Formula	Symmetry	System	Method	Remark	Result
MnPtCo	Imm2, No. 44	-	DFT (LDA)	doubtful	electronic density of states near the Fermi level (within about 0.2 eV) 1.235 states/eV per atom; average Fermi velocity 3.012 10⁵ m/s; electron spin polarization in an energy window around E_F 33.97 %; maximum local spin moment 1.772 μB
FeSi-type RuSi	P213, No. 198	uniaxial strain ∥ [110]: -1%	PET-MAD-S 1.6 (machine-learned potential)	-	energy relative to the unstrained structure 0.866 meV/atom; uniaxial stress (tension positive) -2.057 GPa
Sn3TeSe5	R3, No. 146	-	r²SCAN+D3(BJ)	without LO-TO splitting	highest-frequency Γ mode without LO–TO splitting 241 cm^-1
ordered Hg0.8Cd0.2Se0.4Te0.6	Imm2, No. 44	+0.5% equibiaxial strain in (010)	DFT-PBEsol	-	energy relative to the unstrained structure 0.339 meV/atom; mean in-plane normal stress in the tension-positive convention 0.339 GPa
HgCaSrF6	Imm2, No. 44	-	r²SCAN+D3(BJ)-ATM	-	maximum zone-centre vibrational frequency of the computational cell 366.4 cm^-1; energy of mixing ΔE_mix (reference states: Ca2HgF6 and Sr2HgF6, both in space group Immm) 5.567 meV/atom
Y2GeS	R-3m, No. 166	-	PET-OMat-S (machine-learned potential)	-	E_f -1.49 eV/atom
YCa2S3	P-3m1, No. 164	-	PET-OMat-S (machine-learned potential)	-	elastic stiffness constant C44 55.09 GPa; Poisson's ratio ν_H in the Hill approximation 0.231; v_L (polycrystal) 6.226 km s⁻¹; transverse sound velocity v_t of the polycrystalline aggregate 3.682 km s⁻¹; θ_D from elastic constants 430.8 K
Nb4CuIn	I422	-	hybrid DFT (HSE06)	-	calculated VBM–CBM gap 0.00 eV
Rb6H4IBr	C2/m, No. 12	-	DFT-PBEsol	-	electron band mass 0.46 m₀
IrNbTaHf	F-43m, No. 216	-	HSEsol+SOC	-	V/N 16.9 Å3/atom
BaAuNaTeSe	P2, No. 3	-	DFT-PBEsol	-	E_f -1.07 eV/atom
TiSi2S6	P-31m, No. 162	-	hybrid DFT (HSE06)	-	softest optical mode frequency at q = 0 (negative if unstable) 136.6 cm^-1
Cu2MgGeTe4	I-42m, No. 121	-	hybrid DFT (HSE06)	doubtful	electron band mass 0.29 m₀
Hf2La2O5Se2	I4/mmm, No. 139	-	DFT (r2SCAN)	-	V/N 18.6 Å3/atom
Cu2In2SO3	Cm	-	DD-r²SCANH	doubtful: the cells may differ in a second way, such as a distortion that only some of them made, so their differences needn't come from the stated change	calculated VBM–CBM gap 1.54 eV
VZrHf2N4	P4mm, No. 99	in the Hf2ZrTiN4 lattice	HISS	-	electronic density of states near the Fermi level (within about 0.2 eV) 0.183 states/eV per atom; electron spin polarization in an energy window around E_F 5.79 %; maximum local spin moment 2.206 μB